{"compound": "4H-SiC", "space_group": "P63mc", "system": "P on C's site next to a vacancy of C, 4H polytype, charge +2, spin 1/2, on the quasi-cubic site of C and the quasi-cubic site of C, about C1 symmetry, nucleus: C with 4 Si at 1.87 to 1.89 Å, 4.96 Å from the atom with the most spin, mean of 2 alike", "method": "r2SCAN on HSE06 geometries", "net spin on the atom (in its Voronoi cell) [electrons]": 0.031}
{"compound": "beta-Si3N4", "space_group": "P63/m", "system": "vacancy of Si, charge -1, spin 1/2, about C1 symmetry, nucleus: Si with 4 N at 1.69 to 1.74 Å, 1.69 Å from the atom with the most spin", "method": "PBEsol on HSE06 geometries", "net spin on the atom (in its Voronoi cell) [electrons]": 0.011}
{"compound": "diamond cubic Si", "system": "(F_i–As_Si) defect complex, charge +1, spin 1/2, about Cs symmetry, nucleus: Si with 4 Si at 2.34 to 2.36 Å, 5.51 Å from the atom with the most spin, mean of 2 alike", "method": "r2SCAN on HSE06 geometries", "remark": "this charge is never the stable one; probably depends on the cell's size", "net spin on the atom (in its Voronoi cell) [electrons]": 0.013}
{"compound": "monoclinic HfO2", "space_group": "P21/c", "system": "point defect Hf_i, charge +1, spin 1/2, about C1 symmetry, nucleus: Hf with 7 O at 2.04 to 2.25 Å, 5.26 Å from the atom with the most spin", "method": "HSE06", "net spin on the atom (in its Voronoi cell) [electrons]": 0.006, "net d spin on the atom (in its PAW sphere) [electrons]": 0.005}
{"compound": "alpha-quartz SiO2", "system": "point defect Be_Si, charge -1, spin 1/2, about C1 symmetry, nucleus: Si with 4 O at 1.61 to 1.62 Å, 4.25 Å from the atom with the most spin", "method": "DD-PBE0 on HSE06 geometries", "net spin on the atom (in its Voronoi cell) [electrons]": 0.001}